The reaction O-H* + MoO2Br2 → O-MoO2Br* + HBr at a full inhibitor layer of (dimethylamino)trimethylsilane (bound by SiMe3(NMe2) + H* → SiC3H9* + C2H7N; 2.8 per nm²), less one molecule per cell, on amorphous SiO2 film surface with an areal OH density of 4.1/nm² (slab cell with a surface area of 1.45 nm²) was studied in ωB97M-V//r2SCAN+rVV10 (remark: not checked against measurements; one patch of a glass that a learned potential made; the slab has a lower form), where its apparent activation energy relative to the separated reactants equals 0.33 eV, its energy barrier with respect to the adsorbed state equals 0.90 eV, its increase in TS energy caused by the inhibitor, relative to the uninhibited surface, each at its best site equals 0.31 eV, its ΔEr for forming the adsorbed products from the non-interacting reactants equals -0.23 eV and its reaction energy to the fully separated products, referenced to the separated reactants equals 0.12 eV.